Relaxed structures from a DFT study of the P vacancy at the P core of the 30° Shockley partial in InP (F-43m)

They can include metastable forms and reference structures, such as a clean host or a free molecule. Learned potentials proposed many of the starting structures, and made any amorphous part.

The defect in the dipole's cell (In288P287, charge +1), relaxed in r2SCAN:
575
Lattice="22.3452 -20.4671 0.9988 21.172 20.4671 -0.9253 0 0 16.707" pbc="T T T"
P 13.007 9.797 -0.407
In 15.437 10.638 -0.273
In 29.911 10.644 -0.331
P 17.89 6.382 -0.23
P 25.143 6.373 -0.192
In 20.312 7.222 -0.191
In 27.551 7.217 -0.25
P 20.28 9.777 -0.202
P 27.516 9.777 -0.247
In 22.693 10.62 -0.194
P 15.466 13.197 -0.245
In 17.889 14.046 -0.163
In 25.092 14.021 -0.174
In 25.219 3.817 -0.135
P 22.689 13.177 -0.149
P 17.962 16.602 -0.066
P 25.105 16.576 -0.089
In 20.383 17.472 -0.039
P 13.35 -0.465 0.063
In 13.538 -3.029 0.224
In 27.997 -2.98 0.23
P 32.975 -3.739 0.369
In 11.17 -6.519 0.493
In 32.949 -6.318 0.483
P 11.186 -3.956 0.524
P 8.741 -7.273 0.64
In 6.309 -3.019 0.837
In 35.415 -2.925 0.854
In 4.008 0.471 1.039
P 6.329 -0.475 1.101
P 42.964 -0.438 1.122
In 40.567 0.425 1.18
P 35.623 -0.394 1.289
P 4.416 2.997 1.268
In 6.88 3.799 1.361
P 6.932 6.364 1.432
In 35.927 3.888 1.524
P 9.699 -0.541 1.587
P 35.97 6.441 1.562
In 9.363 7.207 1.617
P 11.886 2.93 1.746
P 33.523 3.128 1.696
In 31.147 7.286 1.709
P 31.13 9.836 1.74
In 11.795 10.679 1.664
In 14.297 3.828 1.848
P 14.243 6.383 1.762
P 28.763 6.387 1.832
In 16.669 7.23 1.85
P 16.652 9.786 1.825
In 26.306 10.616 1.85
P 19.173 2.974 1.944
In 28.826 3.824 1.891
P 21.52 6.371 1.904
In 23.934 7.215 1.896
P 23.899 9.772 1.891
In 19.072 10.632 1.885
P 19.086 13.189 1.928
P 26.297 13.172 1.894
In 21.498 14.042 1.95
P 31.266 -0.452 1.981
P 26.426 2.968 1.956
In 21.592 3.816 1.963
P 21.553 16.6 2.049
In 23.958 17.469 2.031
P 16.888 -0.428 2.13
P 24.172 -0.445 2.097
In 11.988 0.388 2.086
In 19.308 0.424 2.097
In 26.574 0.413 2.066
P 21.928 -3.84 2.247
P 19.533 -17.482 2.306
In 21.938 -16.618 2.263
P 22.009 -14.061 2.342
In 24.424 -13.212 2.35
P 19.585 -7.238 2.344
In 21.998 -6.395 2.33
In 17.08 -2.982 2.268
In 24.343 -2.995 2.26
In 33.511 0.661 2.338
In 17.202 -13.194 2.401
P 24.448 -10.654 2.371
P 17.204 -10.638 2.423
In 19.613 -9.795 2.373
In 26.87 -9.812 2.418
P 26.859 -7.253 2.38
In 14.748 -6.387 2.426
P 14.674 -3.824 2.363
P 29.233 -3.839 2.352
In 31.653 -2.949 2.394
In 29.28 -6.395 2.456
In 9.853 -2.925 2.49
P 31.729 -10.687 2.559
In 12.368 -9.805 2.561
P 12.349 -7.243 2.603
P 34.163 -7.215 2.6
In 7.524 -6.454 2.745
In 36.597 -6.394 2.832
P 7.536 -3.91 2.839
P 36.657 -3.836 2.926
In 39.103 -3.005 3.03
In 7.837 0.416 3.042
P 2.949 -0.44 3.156
In 0.564 0.438 3.194
P 39.375 -0.457 3.253
In 36.983 0.376 3.358
P 8.112 2.944 3.462
P 37.101 2.961 3.576
P 10.583 6.323 3.731
In 34.773 7.274 3.664
In 10.567 3.745 3.762
In 32.38 3.987 3.81
P 32.345 6.517 3.8
In 13 7.223 3.832
P 13.006 9.793 3.771
In 29.923 10.648 3.843
P 17.886 6.374 3.948
In 27.555 7.23 3.922
P 27.522 9.787 3.928
In 15.431 10.642 3.903
P 15.454 13.203 3.933
P 15.523 2.974 3.962
P 30.036 2.968 3.966
In 17.951 3.819 4.021
In 25.216 3.817 4.036
P 25.149 6.374 3.981
In 20.307 7.22 3.987
P 20.283 9.778 3.974
In 22.697 10.627 3.982
P 22.706 13.187 4.026
In 17.878 14.044 4.019
In 25.112 14.042 3.996
In 30.123 0.388 4.107
P 22.811 2.966 4.057
P 17.939 16.601 4.126
P 25.164 16.604 4.09
In 20.356 17.466 4.148
P 27.732 -0.453 4.191
P 20.559 -0.439 4.168
In 15.606 0.426 4.185
In 22.961 0.414 4.169
P 18.305 -3.839 4.345
In 20.711 -2.99 4.323
P 13.161 -0.425 4.27
P 23.131 -17.473 4.351
In 18.319 -16.629 4.403
In 25.55 -16.609 4.36
P 25.632 -14.054 4.444
In 20.799 -13.211 4.435
P 23.211 -7.247 4.426
In 18.376 -6.395 4.431
P 25.565 -3.85 4.367
In 13.436 -2.968 4.439
In 27.984 -2.995 4.414
P 18.392 -14.066 4.476
In 28.059 -13.217 4.51
P 20.816 -10.651 4.459
P 28.096 -10.654 4.518
In 16 -9.796 4.517
In 23.231 -9.804 4.456
P 15.97 -7.24 4.494
In 25.631 -6.406 4.456
P 32.991 -3.726 4.544
P 13.599 -10.645 4.613
In 30.52 -9.793 4.627
P 30.534 -7.222 4.565
P 11.016 -3.739 4.645
In 11.091 -6.332 4.659
In 32.953 -6.308 4.659
P 8.729 -7.266 4.817
In 6.398 -3.01 4.96
In 35.457 -2.965 5.027
P 6.664 -0.452 5.143
In 33.595 0.654 5.137
In 4.247 0.44 5.199
P 42.878 -0.443 5.329
In 40.488 0.43 5.393
P 4.431 2.993 5.442
P 35.844 -0.467 5.493
In 6.862 3.842 5.52
P 6.929 6.396 5.611
In 35.954 3.895 5.681
P 35.979 6.446 5.739
In 9.361 7.222 5.788
In 11.796 10.684 5.838
P 11.835 2.896 5.917
P 33.566 3.106 5.867
P 14.23 6.367 5.94
In 31.139 7.291 5.908
P 31.128 9.836 5.921
In 14.268 3.806 6.021
In 28.814 3.827 6.032
P 28.756 6.388 6.004
In 16.66 7.222 6.023
P 16.649 9.781 5.998
In 26.308 10.615 6.024
P 19.192 2.975 6.115
P 26.417 2.967 6.128
In 21.605 3.82 6.138
P 21.527 6.374 6.077
In 23.939 7.217 6.069
P 23.9 9.773 6.066
In 19.071 10.628 6.059
P 19.092 13.186 6.1
P 26.293 13.17 6.073
In 21.504 14.043 6.12
P 16.953 -0.435 6.216
P 31.468 -0.38 6.183
In 19.353 0.425 6.233
P 21.564 16.601 6.215
In 23.969 17.477 6.19
P 24.145 -0.45 6.279
In 26.537 0.412 6.262
In 21.921 -16.614 6.444
P 21.922 -3.842 6.424
In 17.09 -2.986 6.418
In 24.337 -3 6.438
P 19.513 -17.478 6.485
P 22.003 -14.056 6.521
In 24.417 -13.2 6.531
P 24.449 -10.643 6.55
P 19.584 -7.24 6.522
In 21.996 -6.398 6.508
P 14.697 -3.856 6.482
P 29.259 -3.815 6.525
In 12.081 0.398 6.489
In 17.209 -13.191 6.576
P 17.205 -10.635 6.6
In 19.615 -9.796 6.551
In 26.872 -9.801 6.598
P 26.868 -7.24 6.557
In 14.752 -6.411 6.58
In 29.291 -6.376 6.632
In 31.681 -2.904 6.569
P 31.729 -10.675 6.736
In 12.37 -9.822 6.694
P 12.352 -7.27 6.673
P 34.162 -7.212 6.777
In 7.518 -6.456 6.923
In 9.916 -3.092 6.892
In 36.595 -6.395 7.022
P 7.524 -3.91 7.033
P 36.647 -3.84 7.135
In 39.084 -2.988 7.222
P 2.994 -0.43 7.257
In 0.601 0.438 7.32
In 7.655 0.45 7.332
P 39.316 -0.438 7.486
In 36.922 0.458 7.617
P 8.083 2.969 7.621
P 9.925 -0.623 7.739
P 37.101 3.014 7.768
In 34.762 7.275 7.839
In 10.554 3.758 7.928
P 10.576 6.333 7.904
P 13.007 9.798 7.946
In 32.365 3.899 7.959
P 32.353 6.455 7.968
In 12.998 7.229 8.003
In 29.907 10.634 8.02
P 15.562 2.983 8.122
P 29.997 3 8.132
P 17.899 6.392 8.121
In 27.55 7.214 8.102
P 27.512 9.772 8.105
In 15.437 10.639 8.079
P 15.467 13.198 8.109
In 30.174 0.451 8.213
P 22.814 2.966 8.237
In 17.978 3.842 8.185
In 25.221 3.816 8.216
P 25.143 6.372 8.159
In 20.319 7.23 8.16
P 20.286 9.784 8.15
In 22.699 10.628 8.157
P 22.698 13.184 8.204
In 17.891 14.047 8.191
In 25.102 14.033 8.17
P 20.544 -0.436 8.349
P 27.779 -0.436 8.338
In 15.864 0.449 8.324
P 17.966 16.604 8.291
P 25.127 16.589 8.266
In 20.387 17.473 8.322
P 13.53 -0.486 8.396
In 22.949 0.412 8.355
P 23.133 -17.473 8.521
In 25.55 -16.608 8.527
P 18.297 -3.838 8.516
P 25.575 -3.842 8.542
In 20.706 -2.988 8.498
In 18.332 -16.618 8.593
P 25.632 -14.053 8.617
In 20.803 -13.207 8.619
P 20.821 -10.647 8.638
In 23.235 -9.8 8.638
P 23.216 -7.243 8.604
In 18.368 -6.395 8.605
In 25.636 -6.4 8.634
In 13.547 -3.038 8.598
In 27.995 -2.98 8.583
P 18.395 -14.056 8.657
In 28.056 -13.211 8.692
P 28.092 -10.65 8.7
In 15.988 -9.802 8.693
P 15.96 -7.244 8.668
P 30.529 -7.222 8.743
P 32.975 -3.736 8.723
P 13.577 -10.634 8.786
In 30.517 -9.792 8.804
In 11.171 -6.575 8.814
In 32.949 -6.314 8.837
P 11.228 -4.058 8.81
P 8.736 -7.289 8.986
In 6.339 -3.011 9.124
In 35.415 -2.922 9.209
P 6.406 -0.453 9.348
In 4.07 0.468 9.406
P 42.978 -0.439 9.503
In 40.578 0.426 9.548
P 35.62 -0.391 9.643
P 4.41 3.004 9.622
In 6.856 3.837 9.694
P 6.925 6.39 9.795
In 35.926 3.89 9.879
P 35.967 6.444 9.917
P 9.997 -0.634 9.986
P 11.91 2.945 10.044
In 9.358 7.22 9.964
In 11.796 10.684 10.014
P 33.522 3.13 10.05
P 14.253 6.396 10.107
In 31.145 7.281 10.062
P 31.129 9.83 10.092
In 14.325 3.845 10.177
In 28.825 3.822 10.245
P 28.761 6.383 10.185
In 16.68 7.241 10.199
In 23.941 7.223 10.248
P 16.658 9.796 10.177
P 23.905 9.78 10.242
In 19.079 10.639 10.238
In 26.312 10.622 10.2
P 26.307 13.18 10.242
P 31.262 -0.451 10.335
P 19.193 2.979 10.292
P 26.425 2.967 10.31
In 21.607 3.826 10.315
P 21.529 6.38 10.255
P 19.095 13.197 10.282
In 21.509 14.049 10.302
P 16.995 -0.438 10.447
In 12.269 0.438 10.377
In 19.387 0.432 10.446
In 26.571 0.412 10.42
P 21.574 16.607 10.405
In 23.982 17.475 10.382
P 24.168 -0.443 10.452
In 21.939 -16.619 10.626
P 21.926 -3.837 10.596
In 17.122 -2.992 10.613
In 24.342 -2.994 10.612
P 19.533 -17.48 10.665
P 22.009 -14.061 10.702
In 24.425 -13.213 10.714
P 24.447 -10.654 10.732
In 19.611 -9.795 10.725
P 26.857 -7.252 10.739
P 19.582 -7.237 10.695
In 21.996 -6.393 10.683
P 14.727 -3.864 10.701
P 29.23 -3.838 10.706
In 31.65 -2.949 10.748
In 33.507 0.662 10.692
In 17.2 -13.194 10.754
P 17.202 -10.638 10.774
In 26.869 -9.812 10.784
In 14.771 -6.421 10.771
In 29.277 -6.394 10.812
In 9.948 -3.109 10.771
P 31.729 -10.676 10.914
In 12.379 -9.846 10.91
P 12.376 -7.292 10.921
P 34.163 -7.211 10.953
In 7.533 -6.447 11.082
In 36.598 -6.392 11.184
P 7.565 -3.892 11.156
P 36.657 -3.835 11.279
In 7.87 0.413 11.26
In 39.103 -3.005 11.384
P 3.029 -0.438 11.536
P 39.369 -0.457 11.609
In 0.622 0.433 11.563
In 36.978 0.378 11.713
P 8.148 2.925 11.76
P 37.1 2.963 11.932
In 34.773 7.272 12.025
In 10.592 3.754 12.051
P 10.591 6.326 12.074
P 13.009 9.799 12.122
In 32.378 3.988 12.165
P 32.344 6.518 12.155
In 13.007 7.231 12.171
In 29.924 10.648 12.194
P 15.547 2.982 12.302
P 30.034 2.968 12.321
P 17.897 6.386 12.299
P 25.152 6.378 12.335
In 20.319 7.23 12.339
In 27.557 7.231 12.276
P 20.291 9.787 12.327
P 27.523 9.79 12.28
In 15.435 10.646 12.255
In 22.706 10.636 12.334
P 15.456 13.207 12.286
In 25.126 14.054 12.341
P 22.814 2.97 12.413
In 17.977 3.834 12.366
In 25.219 3.82 12.391
P 22.719 13.197 12.379
In 17.881 14.046 12.371
P 25.202 16.619 12.44
P 13.361 -0.475 12.518
P 27.727 -0.452 12.547
P 20.573 -0.435 12.546
In 15.786 0.44 12.495
In 22.973 0.418 12.534
In 30.118 0.388 12.462
P 17.943 16.602 12.478
In 20.362 17.465 12.498
P 23.145 -17.475 12.712
In 25.566 -16.621 12.725
P 18.322 -3.84 12.706
P 25.561 -3.848 12.723
In 20.727 -2.987 12.681
In 18.319 -16.626 12.76
P 18.389 -14.062 12.832
P 25.638 -14.064 12.808
In 20.796 -13.208 12.791
P 20.813 -10.648 12.814
In 23.228 -9.801 12.813
P 23.207 -7.243 12.781
In 18.383 -6.397 12.789
In 25.628 -6.403 12.813
In 13.541 -3.029 12.788
In 27.981 -2.994 12.769
In 28.065 -13.229 12.887
P 28.097 -10.664 12.883
In 16.003 -9.805 12.874
P 15.978 -7.25 12.855
P 30.533 -7.223 12.92
P 11.111 -3.814 12.942
P 32.988 -3.728 12.897
P 13.599 -10.647 12.981
In 30.519 -9.795 12.985
In 11.14 -6.436 12.981
In 32.952 -6.31 13.013
P 8.735 -7.256 13.166
In 6.439 -2.987 13.274
In 35.454 -2.966 13.379
P 6.901 -0.458 13.542
In 33.59 0.655 13.489
In 4.384 0.41 13.581
P 42.884 -0.444 13.67
In 40.493 0.431 13.739
P 35.837 -0.468 13.844
P 4.477 2.969 13.798
In 6.921 3.766 13.872
In 35.951 3.897 14.037
P 6.952 6.337 13.971
P 35.977 6.448 14.1
In 9.369 7.207 14.141
P 33.564 3.107 14.221
In 11.795 10.679 14.192
P 11.85 2.954 14.255
P 14.238 6.394 14.289
In 31.14 7.296 14.262
P 31.128 9.844 14.276
In 14.323 3.85 14.366
In 28.814 3.83 14.388
P 21.527 6.375 14.433
P 28.757 6.392 14.359
In 16.675 7.233 14.376
In 23.94 7.218 14.424
P 16.653 9.789 14.351
P 23.901 9.775 14.42
In 19.076 10.632 14.413
In 26.31 10.61 14.379
P 26.285 13.17 14.427
P 31.465 -0.381 14.537
P 19.189 2.977 14.472
P 26.417 2.969 14.484
In 21.605 3.821 14.494
P 19.095 13.189 14.453
In 21.508 14.044 14.472
In 23.977 17.476 14.534
P 16.948 -0.431 14.615
P 24.144 -0.447 14.647
In 19.357 0.428 14.613
In 26.536 0.414 14.622
In 12.553 0.577 14.629
P 21.571 16.602 14.564
P 19.518 -17.478 14.839
In 21.927 -16.615 14.799
P 21.923 -3.839 14.787
In 17.124 -2.983 14.782
In 24.338 -2.996 14.797
P 22.003 -14.057 14.874
In 17.207 -13.189 14.933
In 24.416 -13.201 14.885
P 24.448 -10.644 14.903
In 19.612 -9.794 14.908
P 19.582 -7.237 14.884
P 26.867 -7.242 14.912
In 14.766 -6.43 14.944
In 21.996 -6.394 14.866
P 14.731 -3.868 14.862
P 29.257 -3.816 14.879
In 31.68 -2.905 14.923
P 17.203 -10.633 14.963
In 26.872 -9.803 14.956
In 29.29 -6.378 14.987
P 31.731 -10.689 15.089
In 12.372 -9.819 15.065
P 12.354 -7.258 15.061
P 34.161 -7.216 15.13
In 9.93 -3.537 15.144
In 7.509 -6.482 15.283
In 36.594 -6.397 15.374
P 7.484 -3.898 15.396
P 36.645 -3.841 15.486
In 39.083 -2.99 15.571
P 3.007 -0.433 15.577
In 0.608 0.44 15.651
P 39.31 -0.439 15.827
In 7.741 0.373 15.931
In 36.917 0.456 15.966
P 8.167 2.898 15.998
P 37.1 3.012 16.12
In 34.76 7.283 16.199
In 10.609 3.751 16.347
In 32.365 3.902 16.313
P 10.585 6.323 16.256
P 32.353 6.458 16.321
In 13.002 7.229 16.368
P 15.537 2.975 16.486
P 29.998 3.002 16.486
In 17.963 3.83 16.543
In 30.177 0.453 16.568
P 22.81 2.966 16.594
P 20.527 -0.435 16.73
P 27.783 -0.436 16.693
In 15.767 0.431 16.701
In 22.937 0.413 16.721
P 23.149 -17.473 16.87
In 18.331 -16.618 16.944
In 25.572 -16.617 16.875
P 18.293 -3.832 16.893
P 25.577 -3.841 16.897
In 20.704 -2.986 16.863
P 18.395 -14.057 17.011
P 25.638 -14.061 16.963
In 20.801 -13.206 16.97
In 28.068 -13.234 17.039
P 28.097 -10.668 17.048
P 20.82 -10.647 16.991
In 23.234 -9.799 16.989
P 15.957 -7.236 17.044
P 23.217 -7.242 16.957
In 18.367 -6.391 16.968
In 25.636 -6.398 16.987
In 15.987 -9.797 17.057
P 30.53 -7.229 17.095
P 13.575 -10.623 17.157
In 30.519 -9.801 17.157
